{"formula": "PdNiF₆", "sg": "R3̄, no. 148", "case": "90-degree spiral spin configuration", "xc": "AM05", "largest spin moment on one atom [μB]": 1.495, "energy relative to the parallel start [meV per Ni atom]": 13.14}
{"formula": "BaLa₂FeO₆", "sg": "R3̄, no. 148", "xc": "MACE-MPA-0 (machine-learned potential)", "remark": "without LO-TO splitting", "highest zone-center phonon [cm⁻¹]": 455}
{"formula": "SnPbTi₂O₆", "sg": "Amm2, no. 38", "xc": "HSE", "theoretical band gap [eV]": 2.6}
{"formula": "CoPdNiSi6", "sg": "P3m1", "xc": "MACE-MPA-0 (machine-learned potential)", "volume [Å³ per atom]": 14}
{"formula": "Sc₃Pd₂GaSn₃", "sg": "P6̄, no. 174", "xc": "PBEsol+D3(BJ)-ATM", "density of states within about 0.2 eV of the Fermi level [states/eV per atom]": 0.559}
{"formula": "RuNi₃Cu₃Al", "sg": "R3m, no. 160", "xc": "GGA-PBEsol", "volume [Å³ per atom]": 11}
{"formula": "Fe₂S₃ (iron(III) sulfide)", "sg": "R3̄, no. 148", "xc": "BEEF-vdW", "volume [Å³ per atom]": 15}
{"formula": "GeTiSe₃", "sg": "R3̄, no. 148", "xc": "rev-vdW-DF2", "volume [Å³ per atom]": 23}